cubic ZrO2 (Fm-3m, #225) by r²SCAN → highest zone-center phonon frequency of the computed cell 691.1 cm^-1
ScInO3 (Pmn21) by MACE-MPA-0 (machine-learned potential) → highest zone-center phonon frequency of the computed cell 606.1 cm^-1
rock-salt PbSe by HSE → highest zone-center phonon frequency of the computed cell 150.1 cm^-1
HfGeO4 (I-4m2, #119) by r²SCAN → highest zone-center phonon frequency of the computed cell 860.0 cm^-1